DFT results

GaSF in R3m, #160; DFT (r2SCAN); computed band gap: 3.85 eV
V3GaN in Cmcm; optPBE-vdW; density of states within about 0.4 eV of the Fermi level: 0.823 states/eV per atom
Zr$_{2}$BiNaO$_{6}$ in R3, #146; WC (remark: doubtful: it includes the strain energy of another functional's geometry); energy of formation: -2.72 eV per atom
ordered Ga$_{0.75}$Al$_{0.25}$P in R3m, #160, -2.4% uniaxial strain parallel to [0001]; GFN1-xTB (tight binding); energy relative to the unstrained cell: 4.930 meV/atom; uniaxial stress, positive in tension: -2.982 GPa
CuAu$_{2}$Mg$_{3}$ in Cmmm, #65, cell parameters taken from Mg$_{3}$Ir$_{2}$Cu; r2SCAN+rVV10; density of states within about 0.2 eV of the Fermi level: 0.249 states/eV per atom
BiSrAsO$_{6}$ in P312, #149; r2SCAN+D3(BJ); volume: 14.1 Å³ per atom
ordered Ge$_{0.25}$Si$_{0.75}$ in P$\bar{4}$m2, #115; DFT-LDA; computed band gap: 0.26 eV
Al$_{5}$Pt in I4/mcm, #140; PET-MAD-S 1.6 (machine-learned potential); shear modulus (Hill average): 61.22 GPa; Young's modulus (Hill average): 156.3 GPa; elastic constant C11: 206.5 GPa; elastic constant C12: 61.59 GPa; elastic constant C13: 70.81 GPa; elastic constant C33: 232.8 GPa
CrSbF$_{6}$ in R$\bar{3}$, #148; rev-vdW-DF2+U; net moment: 0.38 μB per atom
ZrAuAl2 in P4/mmm; LDA (VWN); density of states within about 0.2 eV of the Fermi level: 0.405 states/eV per atom; mean Fermi velocity: 6.014 10⁵ m/s
C$_{2}$H$_{3}$CuClN in P2$_{1}$/m, #11; r2SCAN+D3(BJ); volume: 12.3 Å³ per atom
HgSn$_{2}$Pb$_{2}$Te$_{5}$ in Cm, #8; LAK; mean electron mass: 0.10 electron masses
MgSr$_{2}$P$_{2}$ in Cmc2$_{1}$, #36; hybrid DFT (HSE06); computed band gap: 2.01 eV
Ga$_{3}$InP$_{2}$Sb$_{2}$ in C2, #5; SCAN (remark: doubtful: it includes the strain energy of another functional's geometry); energy of formation: -0.25 eV per atom
BaInGa3 in I-4m2; MS2; density of states within about 0.2 eV of the Fermi level: 0.238 states/eV per atom
Al$_{2}$ScRhS$_{6}$ in R$\bar{3}$, #148; hybrid DFT (HSE06); energy of mixing from RhAl3S6 and RhSc3S6 in the R-3 structure: 23.09 meV/atom
Cd$_{2}$BeS$_{2}$Se in Imm2, #44; vdW-DF2; mean electron mass: 0.13 electron masses
TiHf$_{2}$Se$_{4}$Te$_{2}$ in P3m1, #156, +2.25% shear, axes [11$\bar{2}$0] and [0001]; r2SCAN+D3(BJ) (remark: without LO-TO splitting); top optical phonon: 286 cm⁻¹
CoInSi in P21/m, +3% biaxial strain in the (010) plane; HISS; computed band gap: 0.00 eV
WTe$_{2}$ in R3m, #160; hybrid DFT (HSE06); computed band gap: 1.37 eV [measured: WTe2 (1T', 6-layer polytype): band gap 0.06 eV (quantum spin Hall monolayer on bilayer graphene/6H-SiC, scanning tunneling spectroscopy)]
RhPt2Mg3 in P4/mmm; DFT (r2SCAN); density: 10.36 g/cm³; mean distance to the nearest neighbour: 2.686 Å; lattice constant a: 3.125 Å; lattice constant c: 9.289 Å; mean distance from the Pt site to its 14 nearest neighbours: 2.888 Å
Zn$_{5}$CaO$_{6}$ in P31m, #157; DFT-LDA; volume: 12.1 Å³ per atom
IrRbSe$_{2}$ in P$\bar{3}$m1, #164; DFT-LDA; volume: 23.5 Å³ per atom
CdCuAgSiTe$_{4}$ in I$\bar{4}$, #82; CAM-B3LYP+SOC; lowest optical phonon at the zone centre (negative if imaginary): 44.53 cm⁻¹